DFT results

In-Ga-Zn oxide (amorphous, 2:1:1 metal atomic ratio), O atom (neighbours Zn at 2.00 Å (which has 5 O), Zn at 2.03 Å (4 O), In at 2.11 Å (5 O), In at 2.19 Å (5 O)), no defects, quench #4, broadening = 1 eV, energy calibrated to expt. ZnO peak by r2SCAN with half a core hole (remark: such values missed their lab check; a learned potential made the glass) -> location of the 5th of 5 maxima in the O K-edge absorption cross-section 543.3 eV